At the DFT-PBEsol level, Ta<sub>2</sub>Co<sub>3</sub>Ag<sub>2</sub> [R3m] shows a near-Fermi-level density of states (DOS, window half-width ≈ 0.2 eV) of 1.127 states/eV per atom, an electron spin polarization in an energy window around E<sub>F</sub> of -35.74 % and a largest local spin magnetic moment μ<sub>spin</sub> of 1.806 μ_B.